Calculated properties

[r²SCAN molecular dynamics] amorphous SiO2 (1.4 free OH nm⁻²), one impact of a neutral 5 eV Cl atom, θ = 0° from the surface normal, impact parameter b = 0.34 Å (O, depth 0.6 Å) and 1.46 Å (Si, depth 1.2 Å), T_slab = 0 K, depth = 0 at the topmost host atom, negative above (remark: the total energy wasn't well conserved; one trajectory, not a mean; a learned potential made the glass): kinetic energy of the target slab 112.1 fs into the simulation = 2.83 eV, kinetic energy of the target slab 152.6 fs into the simulation = 2.54 eV, kinetic energy of the target slab 193.1 fs into the simulation = 2.20 eV, kinetic energy of the target slab 233.6 fs into the simulation = 2.25 eV
[DFT (r2SCAN)] amorphous In-Zn mixed oxide with a molar In-to-Zn ratio of 2:1, O atom (bonded to 4 In; 3.16 Å from the defect) at interstitial H (charge -1; as a hydroxyl; nearest metals Zn at 2.4 Å, Zn at 2.6 Å, In at 2.7 Å, In at 2.8 Å and In at 2.8 Å) (remark: such values missed their lab check; a learned potential made the glass; it may ionize in a larger cell; metals trap two of the electrons, and in HSE06 such forms are almost never as stable as charge +1): NQCC C_Q for ¹⁷O = -2.43 MHz, electric field gradient asymmetry parameter = 0.35
[PBEsol on HSE06 geometries] Si, defect pair of a substitutional Au dopant and a substitutional Ga dopant (AuSi–GaSi), charge +1, spin 1/2, about Cs symmetry, nucleus: Si with 4 Si at 2.36 Å, 3.78 Å from the atom with the most spin: local spin population from Voronoi analysis = 0.018 electrons
[DD-RSH-CAM] α-quartz GeO2 [P3121, #152], O-site Br (BrO): nearest-neighbour Br–O distance, charge state +3 = 1.82 angstrom, off-center distance of the Br dopant, charge state +3 = 1.34 angstrom, nearest-neighbour Br–Ge distance, charge state +1 = 2.23 angstrom, off-center distance of the Br dopant, charge state +1 = 0.49 angstrom, nearest-neighbour Br–Ge distance, charge state -1 = 2.20 angstrom, off-center distance of the Br dopant, charge state -1 = 0.55 angstrom
[DD-PBE0 on HSE06 geometries] GaAs, Ga-site Au (AuGa), q = +1, S = 3/2, approximately C_3v symmetry (remark: the ground state is unsure): total net spin on arsenic atoms = 2.17 electrons, total net spin on gold atoms = 0.41 electrons, total net spin on gallium atoms = 0.42 electrons
[hybrid DFT (HSE06)] O_i point defect near the interface of a-HfO2 on a-InGaZnO4, 0.8 Å from interface 2 inside amorphous HfO2, coordinated by 1 Hf + 1 In + 1 O in the 0 charge state and by 3 Hf + 1 In in the -2 state (remark: one site in one model; a metastable level; this method missed its lab check): (0/-1) charge transition level above the VBM of amorphous InGaZnO4 = 2.42 eV, energy from the 0/-1 transition level up to the amorphous InGaZnO4 CBM = 0.20 eV, (0/-1) charge transition level above the VBM of amorphous HfO2 = 1.92 eV, energy from the 0/-1 transition level up to the amorphous HfO2 CBM = 3.64 eV
[DFT (LDA)] polar orthorhombic Hf0.5Zr0.5O2 (space group Pca2_1) with 3.12% of the cations replaced by Sr and 3.12% by W, fully relaxed, single Hf15Zr15SrWO64 SQS (remark: not checked against measurements): polycrystalline bulk modulus in the Hill approximation = 218 GPa, Hill-averaged shear modulus = 108 GPa
[DD-r²SCAN] AlAs, defect pair of Al-site Be and an As vacancy defect (BeAl–VAs), lowest-energy structure taken separately for each charge (remark: not checked against measurements): (0/−) charge transition level above the VBM = 1.82 eV, pressure coefficient of the (0/-1) transition level relative to the valence band maximum = -21 meV/GPa, pressure coefficient of the depth of the (0/-1) charge transition level below the conduction band edge = 3 meV/GPa
[binary-encounter-Bethe (BEB) theory on G0W0 levels//ωB97X-D3(BJ)] gaseous Sn(SH)4, name: tetrakis(sulfanyl)tin (remark: not checked against measurements): total electron impact ionisation cross-section at 10 eV = 0.0227 Å², total electron impact ionisation cross-section at 12 eV = 1.45 Å², total electron impact ionisation cross-section at 15 eV = 4.74 Å², total electron impact ionisation cross-section at 20 eV = 10.1 Å², total electron impact ionisation cross-section at 30 eV = 16.6 Å², total electron impact ionisation cross-section at 50 eV = 20.6 Å²
[rev-vdW-DF2//r²SCAN+rVV10] GaMe3 adsorbed on bare tetragonal SrTiO3(001), SrO-ended, adsorbed without dissociation, 0.83/nm² (remark: not checked against measurements; the real surface's reconstruction is left out): adsorption energy, defined as E(adsorbate/surface) − E(surface) − E(free adsorbate) = -1.97 eV
[r²SCAN+rVV10] hydroxylated anatase TiO2(001) at a terminal OH coverage of 4.7 nm⁻², surface Ti atom (bonded to 5 O, and to F of the adsorbate; 1.6 Å below the adsorbate-free surface's top heavy atom; one of 3 alike) beside intact adsorbed HfF4, areal coverage of 0.78 per square nanometer (remark: the real surface's full reconstruction is left out): distance from Ti to its nearest bonded O neighbour = 1.86 angstrom, longest Ti-O bond distance = 1.99 angstrom, distance from surface Ti to the bonded F atom of the adsorbate = 2.07 angstrom
[TASK on r²SCAN geometries] Si3Ge (P-4m2) doped with antimony to 1.9×10²⁰ cm⁻³ (0.521% of the silicon sites), chemically ordered alloy, neutral supercell dopants, site coordinated by 2 Si + 2 Ge, host r2SCAN lattice constants, mm2 site symmetry, SOC neglected (remark: not checked against measurements; another form is close in energy, and other methods may prefer it): number of conduction-band electrons per donor = 1
[PBEsol on r²SCAN geometries] uncovered TiN(100) substrate, one impact of a neutral 35 eV Ar atom, impacting along the normal, in-plane distances 1.08 Å from the uppermost N and 1.12 Å from Ti 0.2 Å below the top, at 0 K, when the force on the projectile peaks (remark: not checked against measurements; one trajectory, not a mean): PE vs. resting slab + distant projectile = 16.81 eV
[r²SCAN+rVV10] solid CdF2 [Fm-3m], etch reaction CdF2(s) + 2 HCl(g) → CdCl2(g) + 2 HF(g): net reaction energy per atom removed = 1.65 eV
[rev-vdW-DF2//r²SCAN+rVV10] Ge(001)-(2×1):H surface, apart from the reacting sites, reaction I* + H* → HI(g) (recombinative desorption) at facing atoms of two dimer rows (Ge-I and Ge-H), in-plane supercell area 2.56 nm² (remark: r2SCAN+rVV10 missed its lab check on barriers; no saddle was found): energy barrier = 2.50 eV
[DD-r²SCAN] sinoite (Si2N2O), defect pair of Si-site Al and a H interstitial defect (Al_Si–H_i), lowest-energy structure taken separately for each charge (remark: the pair may not be bound; not checked against measurements): (0/2−) charge transition level above the VBM = 5.71 eV, pressure coefficient of the (0/-2) transition level relative to the valence band maximum = 27 meV/GPa, pressure coefficient of the depth of the (0/-2) charge transition level below the conduction band edge = 36 meV/GPa
[ωB97M-V/SMD//B3LYP-D4] hydrolytic cleavage of the germanium–silicon bond of the SiGe model compound Ge(SiH3)2(OH)-SiH3 facilitated by aqueous H3PO4, direct mechanism with no adduct intermediate, 3 additional explicit waters, etchant concentration 1 mol/L (remark: this method missed its lab check; ωB97M-V's barriers for Ge and SiGe are far above those from measured etch rates): gas-phase electronic energy component of the Gibbs free energy of activation at 25 °C = 126.7 kJ mol⁻¹, implicit-solvent correction to the activation free energy at 25 °C = 6.4 kJ mol⁻¹, zero-point correction to the Gibbs free energy barrier at 25 °C = -13.7 kJ mol⁻¹, thermal enthalpy component of the free energy barrier at 25 °C = -0.9 kJ mol⁻¹, entropic component of the activation free energy (−TΔS, 25 °C) = 55.7 kJ mol⁻¹
[harmonic transition-state theory on rev-vdW-DF2] reaction SiH4* → SiH3* + H* on Si-terminated MnP-type RhSi(011) (axes b < a < c) precovered with 4.4 PF3 per nm², slab cell with a surface area of 1.58 nm² (remark: this method missed its lab check on clean surfaces' barriers; any barrier to entering the layer is left out; no saddle was found on the path): log10 of the unblocked reaction probability per gas-surface encounter at 300 °C (no blocking by the layer) = -0.8
[hybrid DFT (HSE06)] As dangling bond (backed by two Ga and one Al) with S in place of the As near the interface of Al2O3 on As-terminated GaAs(001), within GaAs at 1.0 Å from interface 2, formed by Al2O3 and the lower GaAs(001) surface terminated by arsenic (remark: one site in one model; the carrier is trapped on other atoms nearby; this method missed its lab check): (+2/+1) charge transition level above the VBM of GaAs = 0.11 eV
[HSE06 ΔSCF] HfO2/SiO2 on Si(110), O atom (bonded to 2 Si at 1.60 Å with an angle of 153°; 2.3 Å from the defect's centre; 1.9 Å into the amorphous SiO2 from the SiO2/HfO2 interface nearest the channel's lower face) at interstitial H (charge -1; 0.6 Å into the amorphous SiO2 from the SiO2/HfO2 interface nearest the channel's lower face) in a stack (remark: atoms' shifts narrowly missed their lab check; one small model of the interface): change in the same atom's O 1s binding energy on introducing the defect = -0.76 eV
[DFT (LDA)] Sc:Hf0.5Zr0.5O2 in the antipolar Pbca phase, 12.5 cation% Sc, with compensating V_O on 3.12% of O sites, epitaxially strained to the (001) plane of the polar phase at +2% biaxial strain, in its own lowest-energy orientation, single Hf14Zr14Sc4O62 SQS (remark: not checked against measurements): ΔE vs. polar Pca21 film = -17.4 meV per formula unit
[DFT (r2SCAN)] amorphous In-Ga-Zn oxide (In:Ga:Zn = 3:1:1), In atom (bonded to 5 O; to 6 O without the defect; 2.33 Å from the defect) at an O vacancy holding one H (charge -1; as H on metal; the missing O was bonded to 3 In and 1 Ga; nearest metals Ga at 1.6 Å, In at 1.8 Å, In at 2.3 Å, In at 2.7 Å and In at 3.4 Å) (remark: such values missed their lab check, which had only other elements; a learned potential made the glass; metals trap two of the electrons, and in HSE06 such forms are almost never as stable as charge +1): ¹¹⁵In C_Q = -130 MHz, electric field gradient asymmetry parameter = 0.54
[DFT (r2SCAN)] NbSi2 [P6222], Al on Si's site (remark: not checked against measurements): solution energy of Al relative to bulk Al and bulk Si = 0.16 eV
[RPBE on rescaled r²SCAN geometries] ZrSi2 [Cmcm, #63], freestanding (001) thin film (t = 1.83 nm), thickness of 10 atomic planes (remark: not checked against measurements): per-atom excess energy E_exc vs. bulk (0 K) = 0.151 eV/atom, excess energy normalized by the nominal surface area at 0 K = 1.30 J/m²
[r²SCAN on HSE06 geometries] ZrSiO4 [I41/amd], La on Zr's site next to N on O's site, charge 0, spin 1, about Cs symmetry, nucleus: O with 1 Si at 1.61 Å, 1 Zr at 2.16 Å and 1 La at 2.34 Å, 2.76 Å from the atom with the most spin (remark: the ground state is unsure): ¹⁷O quadrupole coupling constant = -2.84 MHz, local spin population from Voronoi analysis = 0.015 electrons
[HSE06 on r²SCAN geometries] amorphous 2:1:2 indium-gallium-zinc oxide, O atom (bonded to 3 In and 1 Zn; 3.79 Å from the defect) at an O vacancy holding one H (charge +1; as H on metal; the missing O was bonded to 1 In and 3 Zn; nearest metals Zn at 1.9 Å, Zn at 2.3 Å, Zn at 2.5 Å, In at 2.8 Å and Zn at 3.8 Å) (remark: such values missed their lab check; a learned potential made the glass): NQCC C_Q for ¹⁷O = -2.52 MHz
[DFT (r2SCAN)] amorphous 3:1:2 indium-gallium-zinc oxide, In atom (bonded to 6 O; 2.69 Å from the defect) at interstitial H (charge -1; as a hydroxyl; nearest metals Ga at 2.3 Å, Zn at 2.6 Å, In at 2.7 Å, Ga at 2.8 Å and In at 2.8 Å) (remark: such values missed their lab check, which had only other elements; a learned potential made the glass; it may ionize in a larger cell; metals trap two of the electrons, and in HSE06 such forms are almost never as stable as charge +1): ¹¹⁵In C_Q = -210 MHz, electric field gradient asymmetry parameter = 0.66
[rev-vdW-DF2//r²SCAN+rVV10] adsorbed WCl5 on a fluorinated wz-ZnO (10-10) surface carrying 11.9 F atoms per nm², coverage 0.75 per nm², reacted: split into WOCl4 (with O from the surface, on Zn) and Cl (on Zn), 1 W-Cl bond opened (remark: not checked against measurements; the surface is metastable, as it has a lower form; other products may be lower): energy of reactive adsorption from the gas phase, negative for exothermic adsorption = -1.69 eV
[DFT (r2SCAN)] amorphous In-Zn oxide (In:Zn = 1:5), O atom (bonded to 1 In and 3 Zn at 1.96 to 2.25 Å), defect-free, quenched sample 4 (remark: such values missed their lab check; a learned potential made the glass): NQCC C_Q for ¹⁷O = -1.81 MHz, electric field gradient asymmetry parameter = 0.12
[ωB97M-V/SMD//B3LYP-D4] the aqueous cleavage of the Sc-N bond of ScCl2(H2O)-NHSc(OH)2(H2O) (a cluster model of ScN) by H3PO4, 3 further explicit waters, etchant at 1 mol/L, a path on which the metal first binds the new group (remark: this method missed its lab check; rough, as its top isn't a saddle; the metal has fewer neighbors than in many solids, so may react far more easily than its film; the metal may hold too few waters; ωB97M-V's barriers on metals are below measured ones; forms with a further bridge, which can be much lower, were left out): Gibbs free energy barrier at 25 °C (largest rise from the reactants or any preceding minimum, including off-path minima) = 72.7 kJ mol⁻¹, per-bond log10 TST rate (rate in s⁻¹) for 1 M etchant at T = 25 °C = 0.1
[r²SCAN+rVV10] TiSi2O6 (amorphous), one CO2 molecule, at one cell's bottleneck, in a ring of 3 Ti, 3 Si and 6 O atoms, centred 2.28 Å from the nearest atom of the undisturbed glass, closest contact O to O 2.58 Å (remark: not checked against measurements; a learned potential made the glass; for the intact gas, which may also react with the glass): permeation activation energy EP (maximum along the most favorable pathway through the glass, measured from the free gas) = 0.74 eV, diffusion barrier (highest point on the lowest-barrier path through the glass, relative to the lowest-energy site) = 1.26 eV, ΔZPE (permeation barrier) = 0.04 eV
[LAK on r²SCAN geometries] W-doped InGaZnO4 (R3m, 4% of Zn sites, 4.9×10²⁰ cm⁻³), Ga–Zn layer-segregated crystal, periodically repeated neutral dopant, fixed undoped r2SCAN cell, 3m-symmetric site, no spin–orbit coupling (remark: not checked against measurements): CBM weight on W = 0.4 %, CBM spin splitting (minority − majority) = 0.015 eV